With HSE06, we obtain for Mn on the Ti site (MnTi) (next to 5 C and 1 N) in TiNbCN in C2/m (site fraction 1/12) (remark: doubtful: it includes the strain energy of another functional's geometry) an energy of substitution of 3.4 eV. Calculations on Ag on the Sc site (AgSc) in monoclinic wolframite ScNbO₄ (site fraction 1/4) with r²SCAN yield an energy of substitution of 10.8 eV. With HSE06, we obtain for Tl on the In site (TlIn) in wolframite InNbO₄ (site fraction 1/4) (remark: doubtful: it includes the strain energy of another functional's geometry) an energy of substitution of 2.8 eV. With SevenNet-0 (machine-learned potential), we obtain for Mn substituting for Ni in L12 PtNi3 in Pm-3m (1 in 24) an energy of substitution of -0.2 eV.